crystal; symmetry; case; functional; remark; result
amorphous In-Ga-Zn oxide (In:Ga:Zn = 1:4:1); -; "Zn atom (neighbours O at 1.94, 1.95, 2.26 and 2.36 Å; H at 1.58 Å; nearest metal Ga at 2.92 Å; 1.58 Å from the defect) at interstitial H (charge -1; as H on metal; nearest metals Zn at 1.6 Å, Ga at 1.8 Å, Ga at 2.7 Å, Ga at 3.4 Å and Ga at 3.4 Å)"; HSE06 ΔSCF on r2SCAN geometries; "not checked against measurements; a learned potential made the glass; usually not the lowest form at this charge; without the cell's charged background, about 0.2 eV higher per unit of positive charge"; Zn 2p core-level binding energy shift relative to the Zn average in the defect-free film -0.12 eV
gas-phase reaction PCl2(NH2) → PCl2 + NH2; -; -; r2SCAN-D4//PBE0-D3(BJ); not checked against measurements; bond dissociation energy at 298 K (as an enthalpy) 316.7 kJ mol⁻¹
reaction hfac* + HI* → Hhfac* + I* on Ru(0001); -; Hhfac: hexafluoroacetylacetone (enol), hfac: hexafluoroacetylacetonate; harmonic transition-state theory on RPBE//rev-vdW-DF2; a lower minimum lies just before the saddle; "log10 of the forward rate constant in s⁻¹ at 200 °C, per site at unit coverages 12.1; log10 of the forward rate constant in s⁻¹ at 300 °C, per site at unit coverages 12.0; log10 of the forward rate constant in s⁻¹ at 400 °C, per site at unit coverages 11.9"
reaction Ti(N(CH3)2)2* → Ti(CH3NCH2)(N(CH3)2)* + H* on Al-terminated Al3Ti(110); -; -; optB88-vdW//rev-vdW-DF2; "the same calculation in rev-vdW-DF2 missed its lab check; the barrier may be too low, as DFT didn't follow the whole path"; activation energy from the adsorbed reactant 0.50 eV
otherwise hydrogen-covered (0001) face of 4H-SiC with bilayer steps; -; reaction H(g) + F* → HF(g) (abstraction by a radical) at a surface C atom at a step's edge, H adsorbed on a neighbouring C atom, 2.62 nm² slab cell; HSE06-D3(BJ)//r2SCAN+rVV10; not checked against measurements; "adsorption energy prior to reaction, negative for binding -0.03 eV; ΔE_rxn from the separated reactants to the separated products -1.83 eV; reaction energy to the adsorbed product state, referenced to the separated reactants, before desorption -2.01 eV; E_des of the gaseous product 0.17 eV"
monoclinic HfO2; P21/c; Si on Hf's site next to interstitial N, in its lowest form at each charge; DD-r2SCAN; "the supercell may bias an open shell's anisotropy; not checked against measurements"; "lowest principal value of the force dipole tensor at defect charge q = +2, Fermi level at the top of the valence band (positive when it dilates the crystal) -3.7 eV; intermediate principal component of the defect elastic dipole in charge state +2, Fermi energy at the valence-band maximum, positive for a defect that expands the host 9.0 eV; elastic dipole tensor, max. principal value (q = +2, EF at VBM, > 0 for expansion) 19.5 eV"
rutile titanium(IV) oxide; -; copper-for-titanium substitution, charge -1, spin 1, about D2h symmetry, nucleus: Cu with 6 O at 1.99 Å, part of the defect and with the most spin; DD-PBE0 on HSE06 geometries; -; local spin population from Voronoi analysis 1.017 electrons
Co; Fm-3m; free-standing 0.46 nm diameter [110] nanowire, 4 atoms per repeat, 300 K, current along the wire; RPBE on rescaled PBEsol geometries; not checked against measurements; "Sharvin conductance 4.39 G₀; ballistic conductance per unit area 1.91 ×10¹⁵ S/m²; ballistic G/A as a fraction of the bulk value 1.20; relative conductivity σ/σ_bulk (constant-τ approximation, same τ for both) 1.19; percentage of ballistic conductance carried by majority-spin electrons 34 %"
intermediate in the aqueous cleavage of the Si-H bond of Si(SiH3)(PH2)(OH)-H (a cluster model of silicon with phosphorus) by HF2⁻; -; "3 further explicit waters, etchant at 1 mol/L, associative path; at this point: adduct"; B3LYP-D4/C-PCM; -; "d(Si–H) for the bond to the leaving group 1.485 angstrom; new-bond length d(Si–F) 1.842 angstrom; angle between the newly bound group and the leaving group at the reaction center 87 °"
Cl_O in low-density a-InGaZnO4 (4.75 g/cm³); -; O site originally coordinated by Ga (1.82 Å) and two In (2.06 and 2.11 Å); r2SCAN; "a learned potential made the glass; not checked against measurements; one site in one model; the ion has left its site, so it's more like an interstitial near a neutral vacancy; a lower form of another sort isn't counted"; charge-state transition level (1+/1−) under the CBM -0.08 eV
Si dangling bond (backed by three C) with added OH near the interface of SiO2 on the polar faces of 4H-SiC; -; depth 0.8 Å in the 4H-SiC, SiO2 on Si-face (0001), interface 1; HSE06; one site in one model; net magnetic moment (spin only) in charge state 0 0.00 Bohr magnetons
the gas-phase reaction HfCp2Cl2 + SiH3NHSiH3 → Hf(N(SiH3)2)Cp2Cl + HCl; -; "second reactant: a molecular model of an imide bridge; surface modeled: silicon nitride"; PBE0-D3(BJ)//ωB97X-D3(BJ); "not checked against measurements; the saddle lies below the separated products"; ΔH‡(298 K) relative to separated reactants on the singlet surface 53.3 kJ mol⁻¹
Al (aluminium); Fm-3m, cubic; substitutional Ga on the Al site at the (111) intrinsic stacking fault; r2SCAN; -; "dNN(Ga), site closest to fault plane 2.831 angstrom; distance between Ga and its closest neighboring atom, far from the fault 2.834 angstrom; V_rel (far from the fault) 0.7 Å^3"
fluorinated wurtzite ZnO(0001) surface with an initial bridging F coverage of 5.6 nm⁻² and 3.7 O atoms per nm² each replaced by 2 F atoms; -; surface area of 1.08 nm² per cell; HSE06//r2SCAN+rVV10; the polar slab has an unscreened field; "HOMO level of the slab's upper half relative to vacuum -8.37 eV; E_CBM − E_vac for the slab's top half -5.38 eV"
the gas-phase protolysis TiI4 + HCl → TiClI3 + HI; -; -; ωB97M-V//ωB97X-D3(BJ); -; "Eckart tunnelling factor κ at 100 °C for the highest TS 1.3; Eckart tunnelling factor κ at 200 °C for the highest TS 1.2; Eckart tunnelling factor κ at 300 °C for the highest TS 1.1; Eckart tunnelling factor κ at 400 °C for the highest TS 1.1"
hydrogen-covered 2×1 silicon (001) surface; -; "band of the twist of SiH2 bonded to two Si (2 modes per cell) at the reacting site before the step H* + H* → H2(g) (with both atoms from the first of two neighbouring top atoms that aren't dimerised (SiH-H and SiH-H); each site atom also has an outer H), in-plane cell area of 2.4 nm²"; PBEsol; "not checked against measurements; rough, from few k-points"; in-plane IR intensity per cell (x + y) 15 km/mol
gaseous Te(SiMe3)Cl; -; name: chloro(trimethylsilyl)tellurium; ωB97M-V//ωB97X-D3(BJ); -; "Te 5p contribution to the orbital occupied by the extra electron at the optimized anion geometry 67 %; Cl 3p contribution to the orbital occupied by the extra electron at the optimized anion geometry 26 %; r.m.s. radius of the attached electron's orbital in the geometry-optimised anion 2.2 angstrom"
P adatom on free-standing monolayer 2H-MoTe2; -; -; r2SCAN+rVV10; not checked against measurements; binding energy of the free neutral atom to the sheet (positive if bound) 0.69 eV
clean Ir(111) surface; -; "reaction BuSH → SBu* + H* (by S-H scission; BuSH = butanethiol), cell footprint 1.02 nm², gas pressure set to 10 Pa"; transition-state theory on r2SCAN+rVV10; this method missed its lab check on sticking probabilities; "log10 of the net rate per site in s⁻¹ at 150 °C, for this reaction in the absence of competing ones 4.4; log10 of the net rate per site in s⁻¹ at 250 °C, for this reaction in the absence of competing ones 4.4; log10 of the net rate per site in s⁻¹ at 350 °C, for this reaction in the absence of competing ones 4.3; log10 of the net rate per site in s⁻¹ at 450 °C, for this reaction in the absence of competing ones 4.3"
MgO; Fm-3m; interstitial Cl; DD-RSH-CAM; "a lower state may be missing; a further charge may be stable; this method missed its lab check"; lowest stable charge state -1 e
clean Mo(110) surface; -; "reaction MoO2Cl2 → MoO2Cl* + Cl* at a full inhibitor layer of pivalic acid (bound by tBuCOOH → C5H9O* + O* + ½ H2; 2.6 per nm²), less one molecule per cell,, cell footprint 1.54 nm², gas pressure set to 10 Pa"; transition-state theory on optB88-vdW//r2SCAN+rVV10; "not checked against measurements; an upper limit; with estimated vibrations"; log10 of the reactive sticking probability at 400 °C 0.0
*CH2C + *O → *CHC + *OH on W(110); -; -; optB88-vdW//rev-vdW-DF2; "the same calculation in rev-vdW-DF2 missed its lab check; a lower path, on which other bonds change too, may exist"; activation energy relative to the separately adsorbed reactants 1.55 eV
Al(N(CH3)2)(C2H5)* → Al(C2H5)* + N(CH3)2* on the Al-terminated Al3Ta(110) surface; -; -; RPBE//rev-vdW-DF2; this method puts whole depositions too far uphill; energy of reaction with all species adsorbed separately 0.38 eV
diamond-cubic germanium; -; molybdenum on a lattice site, μ_tot(q = 0) = 2 μB, μ_tot(q = -1) = 1 μB; HISS + one-dimensional multiphonon theory with HSE06 coupling; "the spin is unsure; other routes probably dominate; such values missed their lab check badly, and real capture can be far faster"; direct MPE electron capture cross section at 300 K (initial charge 0) 2.5e-19 cm²